- Cr2FeIr (Immm): r²SCAN interband contribution to ε2 at 3 eV 23, interband contribution to ε2 at 5 eV 8.7
- GaZnAu2Y (No. 119): r²SCAN interband contribution to ε2 at 0.5 eV 90, interband contribution to ε2 at 0.75 eV 36, interband contribution to ε2 at 1 eV 19, interband contribution to ε2 at 1.25 eV 13, interband contribution to ε2 at 1.5 eV 13, interband contribution to ε2 at 2 eV 11
- RhP2 (No. 58): r²SCAN interband contribution to ε2 at 3 eV 15, interband contribution to ε2 at 5 eV 12
- BiPd3Sr2 (No. 166): r²SCAN interband contribution to ε2 at 0.5 eV 54, interband contribution to ε2 at 0.75 eV 41, interband contribution to ε2 at 1 eV 44, interband contribution to ε2 at 1.25 eV 25, interband contribution to ε2 at 1.5 eV 15, interband contribution to ε2 at 2 eV 13
- Zn5Ag4Hf (No. 123): r²SCAN interband contribution to ε2 at 0.5 eV 93, interband contribution to ε2 at 0.75 eV 70, interband contribution to ε2 at 1 eV 52, interband contribution to ε2 at 1.25 eV 25, interband contribution to ε2 at 1.5 eV 15, interband contribution to ε2 at 2 eV 6.7
- Ni13Ho4C4 (No. 65): r²SCAN interband contribution to ε2 at 0.5 eV 73, interband contribution to ε2 at 0.75 eV 48, interband contribution to ε2 at 1 eV 34, interband contribution to ε2 at 1.25 eV 27, interband contribution to ε2 at 1.5 eV 23, interband contribution to ε2 at 2 eV 19
- Hg3FrF9 (No. 191): r²SCAN interband contribution to ε2 at 3 eV 0.69, interband contribution to ε2 at 5 eV 1.6
- Al2LaBaGe (No. 63): r²SCAN interband contribution to ε2 at 3 eV 13, interband contribution to ε2 at 5 eV 7.7